First-principles data

Ta<sub>5</sub>Nb<sub>3</sub>Pt<sub>2</sub> (Amm2) / DFT (LDA) (remark: doubtful: it includes the strain energy of another functional's geometry) / excess enthalpy over a mechanical mixture of Fmmm Ta<sub>4</sub>Pt and Fmmm Nb<sub>4</sub>Pt: 0.617 meV per atom